formula  space group  system  method  average distance between Rh and its 6 nearest neighbours [Å]  average distance between Sb and its 6 nearest neighbours [Å]
monoclinic Na2RhSbSe4  P2/m  superlattice with a 1 + 1 repeat  r²SCAN  2.578  2.833